DFT results

HSE06 ΔSCF on r2SCAN+rVV10 geometries predicts that an F atom (bonded to C of the surface) of reacted F2 (split into CH3F (with CH3 from the slab, with no bond to the surface) and F (on Si)) on Si(111)–CH3 (one Si–CH3 bond on each surface Si) (coverage 0.87 per nm²) (remark: other products may be lower) has a F 1s core ionization energy (relative to the vacuum level of the surface with no adsorbate, calibrated using one experimental peak) of 691.13 eV. r2SCAN + one-dimensional multiphonon theory with HSE06 coupling predicts that hydrogen at an interstitial site in 3C-SiC in F-43m (net spin 1 μB at charge 0 and 0 μB at charge -1, in a metastable form at charge 0) (remark: one charge is never the lowest (negative U); from an extrapolated curve; other routes probably dominate; such values missed their lab check badly, and real capture can be far faster) has a direct non-radiative multiphonon capture cross-section for holes at room temperature, defect initially in charge state -1 of 4.2e-20 cm². r²SCAN predicts that interstitial V in Ta2C in P-3m1 has a QTAIM atomic charge q(V) of -0.40 e, a magnetic moment on the V atom of 0 μ_B, a relaxation volume ΔV_rel of 17.1 Å3, a minimum V-Ta distance of 2.37 Å and a minimum V-C distance of 2.39 Å. GGA-PBEsol gives the band of the twist of NH2 bonded to Hf and Si (mixed with the wag of NH2 bonded to Hf and Si; 2 modes per cell) at the reacting site before the step N-H* + N-HfCl3* → (N)2HfCl2* + HCl (earlier: HfCl4 binds at N-H and loses Cl as HCl) on β-Si3N4(0001) with 6.0 NH2 and 6.0 NH per nm² (1.5 nm² cell) (remark: such values missed their lab check in r2SCAN+rVV10) an intensity-weighted average harmonic wavenumber of 943 cm^-1. HSEsol predicts that the complex formed by a hafnium-on-gallium substitution and a magnesium-on-gallium substitution in beta-Ga2O3 in C2/m (in its lowest form at each charge) (remark: not checked against measurements) has a relaxation volume for q = +1, EF at the VBM of 11.5 Å3 and a V_rel (q = +1, EF = CBM) of 18.6 Å3. r2SCAN+rVV10 gives the etch step (*O)SiF3 + NF3(g) → *ONF2 + SiF4(g) (NF3 breaking the last Si-O back bond; once the site has reacted with 1 HF) on amorphous SiO2 with an areal fluorine density of 4.1 atoms/nm² (at the Si that starts bonded to F at 1.56, F at 1.57, F at 1.57 and O at 1.61 Å, whose 1.61 Å bond breaks, 1.45 nm² cell) (remark: one patch of a glass that a learned potential made; one site of one small amorphous model; the surface is metastable, as it has a lower form) a zero-point contribution to the activation barrier measured from the adsorbed reactant of -0.03 eV, a ΔZPE (separated reactants → TS) of -0.01 eV, a zero-point contribution to the adsorption energy of the reactant of 0.02 eV and a ΔE_ZPE (separated reactants → separated products) of 0.00 eV. r²SCAN predicts that an oxygen vacancy with F added, close to the interface between SiO2 and 4H-SiC(11-20) (0.6 Å into the amorphous SiO2 from interface 1) (remark: one site in one model; not checked against measurements) has a binding energy (positive if bound) relative to interstitial F 5.4 Å into the amorphous SiO2 (Fermi level at the VBM of 4H-SiC) of 4.45 eV, a binding energy (positive if bound) relative to interstitial F 5.4 Å into the amorphous SiO2 (Fermi level at mid-gap of 4H-SiC) of 1.85 eV and a binding energy (positive if bound) relative to interstitial F 5.4 Å into the amorphous SiO2 (Fermi level at the CBM of 4H-SiC) of 0.60 eV. transition-state theory on PBE0-D3(BJ) on r2SCAN+rVV10 geometries gives one NH3 molecule in SiOₓ glass (x = 1.75, simulated as Si40O70) (remark: not checked against measurements; the glass is a bond-switching model; uncertain by an order of magnitude or more; a real film may be far more permeable; in some cells a lower path may be missing) a lg P at 200 °C (permeability P in mol/(m·s·Pa), dilute permeant, median over 5 cells) of -21.9, a lg P at 400 °C (permeability P in mol/(m·s·Pa), dilute permeant, median over 5 cells) of -20.1 and a lg P at 900 °C (permeability P in mol/(m·s·Pa), dilute permeant, median over 5 cells) of -18.2. r²SCAN gives the complex formed by a niobium-on-hafnium substitution and a zirconium-on-hafnium substitution in monoclinic HfO2 in P21/c (charge +1) a Hf Bader charge (one atom, 4.4 Å from the defect center) of 2.65 e and a Hf Bader charge (one atom, 4.6 Å from the defect center) of 2.66 e. ωB97M-V//r2SCAN+rVV10 predicts that the reaction O-H* + O-TiBr3* → (O)2TiBr2* + HBr (later ligand exchange; following O-H* + TiBr4 → O-TiBr3* + HBr; the grafted Ti is bonded to one O and one OH of the surface) on hydroxylated anatase TiO2(001) surface with a terminal OH density of 4.7 nm⁻² (1.28 nm² cell) (remark: not checked against measurements) has a reaction energy to the separated products of 0.37 eV, a reaction energy to the adsorbed products, before desorption of 0.09 eV and an E_des (product) of 0.29 eV. ωB97M-V/SMD//B3LYP-D4 with no outer waters predicts that [Sn(C2H6O7P2)(OH)(H2O)]- in aqueous media (distorted seesaw, singlet, ligand bound by 2 phosphoryl O, protonated at alcohol O and phosphoryl O ×2; ligand, in any protonation state: 1-hydroxyethane-1,1-diphosphonate) has a WBO_min(Sn–O_P) of 0.38, a highest Wiberg index of the Sn–O(phosphoryl) bonds to the ligand of 0.43, a Wiberg bond order of the Sn–hydroxide bond of 0.51 and a Sn–O(H2O) WBI of 0.15. optB88-vdW on rev-vdW-DF2 geometries gives an ordered monolayer of the silanetriol C6H8O3Si (O-H* + R-Si(OH)3 → O-Si(OH)2R* + H2O, R = phenyl) on hydroxylated rutile SnO2(110), with 4.7 terminal OH and 4.7 bridging OH per nm² (3.11 molecules per nm², 2 per cell) (remark: this kind of calculation missed its lab check; sensitive to the slab's thickness; such changes were mostly too negative; the silanes aren't cross-linked; includes a rearrangement of the surface) a coating-induced vacuum level shift without band bending of 0.33 eV. r2SCAN ΔSCF on r2SCAN+rVV10 geometries predicts that a surface Ta atom (bonded to H and 10 Ta, and to Si of the adsorbate; 0.1 Å above the adsorbate-free surface's top heavy atom; Ta-Ta 2.85 to 3.37 Å, Ta-adsorbate Si 2.93 Å; one of 2 alike) beside reacted Si2H6 (split into H2Si2 (on Ta) and 4 × H (on Ta)) on bare Ta(110) (coverage 0.81 per nm²) (remark: its lab check passed, but had no case like this; other products may be lower) has a Ta 4f7/2 binding energy (referenced to the Fermi level, calibrated to one measured line) of 22.16 eV, a Ta 4f7/2 core-level shift with respect to the substrate line of 0.59 eV, an initial-state contribution to the Ta 4f7/2 core-level shift relative to the substrate peak of 0.68 eV and a core-hole screening contribution to the Ta 4f7/2 BE shift relative to the substrate signal of -0.09 eV. r2SCAN+rVV10 predicts that a Si atom (in HISi; bonded to H and I, and to 2 O of the surface) of reacted SiH2I2 (split into H3IO2Si (with H2O2 from the slab, with no bond to the surface), H (on Ge) and I (on Ge)) on Ge(100)-(2×1), with one OH and one H on each dimer, and every OH on the same side of the row (coverage 0.78 per nm²) (remark: other products may be lower) has a length of the Si–H bond of 1.48 Å, a length of the Si–I bond of 2.47 Å, a length of the shortest bond from silicon to surface oxygen of 1.62 Å, a d_max(Si–O) to the surface of 1.63 Å and a vertical offset Δz from the highest non-H atom of the pre-adsorption surface of 1.1 Å. rev-vdW-DF2 gives the SiHCl2–H bond-breaking step SiH2Cl2* → SiHCl2* + H* on Si-terminated TaSi2(10-12) with 3.9 N(CH3)2 nm⁻² preadsorbed (1.53 nm² cell) (remark: this method missed its lab check on clean surfaces' barriers; an adsorbed state may be short-lived; it may split as it lands; the layer rearranges into a higher form than its reference, and a lower one may exist; getting through the layer probably has a higher barrier) an ETS − EIS, with the adsorbed reactant as initial state of 0.20 eV. r²SCAN gives Re on Zn's site in wurtzite ZnO in P63mc (net spin 2 μB at charge +3 and 3 μB at charge +2) (remark: such values missed their lab check) a structural relaxation energy of the q = +3 state from the atomic positions of the q = +2 state of 1.16 eV, a Huang–Rhys factor in charge state +3, starting from the geometry of charge state +2 of 47, an effective phonon energy ħΩ in charge state +3, along the +3/+2 configuration coordinate of 21 meV and an effective phonon energy ħΩ in charge state +2, along the +3/+2 configuration coordinate of 20 meV. HSE gives amorphous InGaZnO4 with one O atom replaced by F (at an O site originally bonded to Zn at 1.97 Å, In at 2.06 Å, In at 2.20 Å, In at 2.21 Å) (remark: a learned potential made the glass; not checked against measurements; one site in one model) a Fermi level, counted upwards from the conduction band minimum, at which the ion takes two electrons and parts into a neutral O vacancy and a distant ion (charge +1) of 0.01 eV. RPBE gives N on S's site next to Ta on W's site in 2H-WS2 in P63/mmc (2H polytype, at the measured lattice, charge -1, Cs symmetry, local vibrational mode: the highest of 4) a harmonic wavenumber of 598 cm^-1. r2SCAN ΔSCF on r2SCAN+rVV10 geometries predicts that a Br atom (bonded to Si) of intact adsorbed SiBr4 on pristine Rh(111) (coverage 1.01 per nm²) (remark: not checked against measurements; at best metastable, as a reacted form is lower) has a Br 3d5/2 BE shift, initial-state part (adsorbate-free surface WF added, reference: Br bonded to Si in gas-phase SiBr4) of 1.24 eV. detailed balance with unit sticking on rev-vdW-DF2 gives Al[N(CH3)2]3 adsorbate on RuAl(110) with mixed Al/Ru termination (remark: this method missed its lab check on binding energies) a log10 of the desorption rate constant in s⁻¹ at 200 °C of -11.1, a log10 of the desorption rate constant in s⁻¹ at 300 °C of -5.6 and a log10 of the desorption rate constant in s⁻¹ at 400 °C of -1.8. r²SCAN gives an In atom (bonded to 5 O; 3.81 Å from the defect) at an O vacancy holding one H (charge -1; as H on metal; the missing O was bonded to 2 In and 1 Ga; nearest metals In at 1.6 Å, In at 2.1 Å, Ga at 2.4 Å, Zn at 3.6 Å and In at 3.9 Å) in amorphous mixed oxide of indium, gallium and zinc in the atomic proportions 10:1:1 (remark: not checked against measurements; a learned potential made the glass; it may ionize in a larger cell; metals trap two of the electrons, and in HSE06 such forms are almost never as stable as charge +1; without the cell's charged background, about 0.2 eV higher per unit of positive charge; with the core hole its sign may differ) an initial-state ΔBE(In 1s) vs. the In mean in the defect-free film of 0.08 eV and an initial-state ΔBE(In 1s) vs. the same atom without the defect of 0.08 eV. HSE06 on r2SCAN geometries gives a Ga atom (bonded to 5 O; 3.85 Å from the defect) at an O vacancy holding two H (charge 0; as two H on metals; the missing O was bonded to 3 Ga and 1 Zn; nearest metals Ga at 1.7 Å, Ga at 2.0 Å, Ga at 2.4 Å, Zn at 2.7 Å and Ga at 3.5 Å) in amorphous mixed oxide of indium, gallium and zinc in the atomic proportions 1:4:1 (remark: such values missed their lab check; a learned potential made the glass) a C_Q (e²qQ/h) of ⁷¹Ga of 12.1 MHz. rev-vdW-DF2 gives the band of the rock of NH2 bonded to Ga and Hf (one mode per cell) at the reacting site after the step N-H* + HfCl4 → N-HfCl3* + HCl on (10-10) face of GaN whose topmost Ga atoms each carry one NH2 and whose topmost N atoms each carry one H (1.0 nm² cell) (remark: the product may have lower forms) a harmonic wavenumber of 580 cm^-1. r2SCAN-D4//ωB97X-D3(BJ) gives the gas-phase silylation Cu(hfac)(cod) + SiH4 → Cu(SiH3)(cod) + Hhfac (Hhfac: hexafluoroacetylacetone (enol), cod: 1,5-cyclooctadiene, hfac: hexafluoroacetylacetonate) (remark: not checked against measurements; the saddle lies below the separated products) an activation enthalpy ΔH‡ at 298 K for the singlet pathway from isolated reactants of 105.7 kJ mol⁻¹. r2SCAN ΔSCF on r2SCAN+rVV10 geometries predicts that a C atom (in C3H8N; bonded to 2 H, N and C) of the adsorbed product of the step Zr(NEtMe)4 → Zr(NEtMe)3* + NEtMe* on pristine TiN(100) (coverage 0.86 per nm²) (remark: its lab check passed, but had no case like this; the product may have lower forms; the hole is probably overscreened in this small cell) has a C 1s binding energy (referenced to the Fermi level, calibrated to one measured line) of 286.42 eV. HSE06 on r2SCAN geometries predicts that a PKA on the Al sublattice of AlN in P63mc (wurtzite structure, bonded to 4 N, 192-atom cell at 0 K, kicked about 3° off [0001], 3° from pointing at a bonded neighbour, on a line that passes 0.1 Å from the N atom 1.9 Å ahead, one trajectory after a recoil of 106 eV) (remark: not checked against measurements) has a maximum potential energy along the trajectory relative to the perfect crystal of 74.22 eV. RPBE//r2SCAN+rVV10 gives the reaction Ga* + 3 F* + Ga(NMe2)3(g) → Ga vacancy + GaF2(NMe2)(g) + GaF(NMe2)2(g) at a top Ga atom (originally bonded to 6 F) on sixfold-coordinated site on GaF3(01-12) (2.01 nm² cell) (remark: r2SCAN+rVV10 missed its lab check on which materials etch) an overall reaction energy per atom removed of 1.47 eV. RPBE gives Mg migration along the hcp Ru (10-12)[1-210] symmetric tilt GB (remark: the same calculation in r2SCAN missed its lab check) a Q along [1-210] (formation + migration) of 3.52 eV and a Q along [10-1-1] (formation + migration) of 3.96 eV. rev-vdW-DF2 gives one nickel atom adsorbed on a 1T-phase PtSe2 monolayer (remark: the same calculation in r2SCAN+rVV10 missed its lab check on metal adatoms; the program warned about an electronic state) an energy of adsorption from the free atom (negative for stable adsorption) of -2.950 eV. optB86b-vdW on r2SCAN geometries gives vacancy-assisted cadmium migration in NbC in Fm-3m (on C's site, paired with a vacancy of C, rich limits set by the pure elements or spontaneous vacancies, ignoring other compounds) (remark: the same calculation in r2SCAN missed its lab check; diffusion in real samples may be far faster) a diffusion activation energy at the equilibrium vacancy concentration under Nb-rich conditions of 2.98 eV and a diffusion activation energy at the equilibrium vacancy concentration under C-rich conditions of 3.11 eV. HSE06 on r2SCAN geometries gives an O atom (bonded to 4 In at 2.13 to 2.23 Å) in amorphous In-Zn-O with In:Zn = 2:1 (defect-free, quenched sample 5) (remark: such values missed their lab check; a learned potential made the glass) a ¹⁷O NMR quadrupolar coupling parameter C_Q of -2.33 MHz. PBEsol on r2SCAN geometries gives a PKA on the N sublattice of BN in F-43m (bonded to 4 B, 184-atom cell at 0 K, kicked about 3° off [-1-1-1], 3° from pointing at a bonded neighbour, on a line that passes 0.1 Å from the B atom 1.6 Å ahead, one trajectory after a recoil of 97.2 eV) (remark: not checked against measurements) a maximum potential energy along the trajectory relative to the perfect crystal of 64.51 eV.